Calculated properties

PdFeCo3Ni3 (P4mm, No. 99) / DFT-LDA / net magnetization 1.24 μB/atom